Compound, Case, Method, Remark, Result
amorphous SiO₂ surface bearing 4.1 OH groups per nm², "reaction O-H* + Hf(MeCp)2Me(OMe) → O-Hf(MeCp)2Me* + MeOH (Hf(MeCp)2Me(OMe) = methoxo(methyl)bis(methylcyclopentadienyl)hafnium) at a full inhibitor layer of trimethoxy(propyl)silane (bound by Si(nPr)(OMe)3 + H* → SiC5H13O2* + CH4O; 2.8 per nm²), less one molecule per cell,, 1.45 nm² supercell", r²SCAN+rVV10, one patch of a glass that a learned potential made; the slab has a lower form, Bader charge of the reacting H atom at the transition state 0.67 e; Bader charge of the reacting Hf atom at the transition state 2.28 e
amorphous TiO₂ surface bearing 4.1 OH groups per nm², "reaction O-H* + butanal → O-(butanal·H)*, 1.46 nm² supercell", r²SCAN+rVV10, one patch of a glass that a learned potential made, Bader charge of the reacting H atom at the transition state 0.63 e; Bader charge of the reacting C atom at the transition state 0.99 e
amorphous HfO₂ surface bearing 6.7 OH groups per nm², "reaction O-H* + Hf(MeCp)2Me(OMe) → O-Hf(MeCp)2Me* + MeOH (Hf(MeCp)2Me(OMe) = methoxo(methyl)bis(methylcyclopentadienyl)hafnium), 1.19 nm² supercell", r²SCAN+rVV10, one patch of a glass that a learned potential made, Bader charge of the reacting H atom at the transition state 0.64 e; Bader charge of the reacting Hf atom at the transition state 2.27 e
β-Si₃N₄(0001) substrate with reactive-site densities of 6.0 NH₂/nm² and 6.0 NH/nm², "reaction N-H* + N-Hf(NEtMe)3* → (N)2Hf(NEtMe)2* + HNEtMe (later ligand exchange; following N-H* + Hf(NEtMe)4 → N-Hf(NEtMe)3* + HNEtMe; the grafted Hf is bonded to one NH and one NH2 of the surface), 1.50 nm² surface cell", r²SCAN+rVV10, -, Bader charge of the reacting H atom at the transition state 0.48 e; Bader charge of the reacting Hf atom at the transition state 2.49 e
amorphous Al2O3 with 7.2 OH per nm², "reaction O-H* + AlMe2(OiPr) → O-AlMe2* + iPrOH (AlMe2(OiPr) = isopropoxodimethylaluminium) at a full inhibitor layer of acetic acid (bound by AcOH + OH* → C2H3O2* + H2O; 5.4 per nm²), 1.11 nm² cell", r²SCAN+rVV10, one patch of a glass that a learned potential made; the reference layer relaxed to a lower form; the slab has a lower form, Bader charge of the reacting H atom at the transition state 0.64 e; Bader charge of the reacting Al atom at the transition state 2.46 e
hydroxylated m-ZrO₂(-111) surface (4.5 bridging OH/nm²), "reaction O-H* + Hf(NMe2)4 → O-Hf(NMe2)3* + HNMe2 (Hf(NMe2)4 = tetrakis(dimethylamido)hafnium) at a full inhibitor layer of trimethoxy(propyl)silane (bound by Si(nPr)(OMe)3 + H* → SiC5H13O2* + CH4O; 2.3 per nm²), less one molecule per cell,, 1.33 nm² supercell", r²SCAN+rVV10, -, Bader charge of the reacting H atom at the transition state 0.57 e; Bader charge of the reacting Hf atom at the transition state 2.53 e; Bader charge of the reacting N atom at the transition state -1.22 e